Computed values

At the DFT-r2SCAN level, Cs3K2AuBi2 (space group R-3m) (+3.6% shear strain between [0001] and [11-20]) shows a mean nearest-neighbour distance of 3.377 Å, a shortest bond length from Cs to its first coordination sphere of 3.715 Å and a longest Cs–X distance (X = first-shell neighbor) of 4.623 Å.
According to DFT-r2SCAN, Hf2ZrO (space group Cc) (+1% biaxial strain in the (001) plane, other dimensions held) has a mean nearest-neighbour distance of 2.260 Å, a shortest bond length from O to its first coordination sphere of 2.248 Å and a longest O–X distance (X = first-shell neighbor) of 2.288 Å.
According to HSE06+D3, rhombohedral S (under biaxial strain of +2.25% in the (0001) plane, other dimensions fixed) has a mean nearest-neighbour distance of 2.045 Å, a shortest bond length from S to its first coordination sphere of 2.045 Å and a longest S–X distance (X = first-shell neighbor) of 2.045 Å.
At the DFT-r2SCAN level, IrCoCu2Al6 (space group P3m1) (shear strain of +4.5% between the [0001] and [1-100] directions) shows a mean nearest-neighbour distance of 2.433 Å, a shortest bond length from Ir to its first coordination sphere of 2.410 Å and a longest Ir–X distance (X = first-shell neighbor) of 2.866 Å.